Compound & System & Method & Remark & Migration barrier at a hydrostatic volumetric strain of -1.5% [eV] & Migration barrier at a hydrostatic volumetric strain of +1.5% [eV] & E_m at -2% biaxial (001) in-plane strain [eV] & E_m at +2% biaxial (001) in-plane strain [eV] & Minimum hopping barrier among orientations at ε = -1% under uniaxial stress σ ∥ [100] [eV] & Minimum hopping barrier among orientations at ε = +1% under uniaxial stress σ ∥ [100] [eV] \\
\hline
anatase (titanium(IV) oxide) & interstitial copper (Cuᵢ) diffusion, path: the lowest for long-range travel, charge +1 & r2SCAN & not checked against measurements & 0.606 & 0.554 & 0.594 & 0.540 & 0.515 & 0.509 \\